DFT results

r2SCAN + transition-state theory with r2SCAN vibrations predicts that the Ta adatom on Si-terminated C40 TaSi2(10-11) (top atoms shifted to the lowest form found in the cut's own cell) (remark: this method missed its lab check on pure metals' adatoms; its lowest form is Ta on Si's site plus Si adatom; a lower path may exist) has a log10 of the defect's own diffusion coefficient in cm²/s at 300 °C (along [010]) of -16.5, a log10 of the surface mass-transport diffusivity δD in cm³/s at 100 °C (along [010], stoichiometric crystal) of -51.2, a log10 of the surface mass-transport diffusivity δD in cm³/s at 300 °C (along [010], stoichiometric crystal) of -37.1 and a log10 of the surface mass-transport diffusivity δD in cm³/s at 400 °C (along [010], stoichiometric crystal) of -33.2.